According to r2SCAN+rVV10, a film of TiO₂(112) (I4₁/amd) on SrMnO₃(100) has an interfacial work of separation of 1.96 J m⁻², a shortest distance across the interface of 1.80 angstrom and a potential step due to the interface dipole of 0.304 eV.
At the r2SCAN+rVV10 with HSE06 band edges level, the CdCl₂(0001)/SnSe₂(0001) interface shows a valence band offset (CdCl₂ relative to SnSe₂) of -2.38 eV and a conduction band offset (CdCl₂ relative to SnSe₂) of 1.22 eV.